| Crystal | Space group | System | Method | Elastic strain energy [meV atom⁻¹] | Longitudinal stress in uniaxial tension (+) or compression (−) [GPa] |
|---|---|---|---|---|---|
| Zn₄Se₃Te | Cm, #8 | +3% [010] uniaxial strain | LDA | 5.049 | 2.306 |
| EuCo2Al9 | P6/mmm | +3% uniaxial strain along [1-100] | MACE-MPA-0 (machine-learned potential) | 4.439 | 2.740 |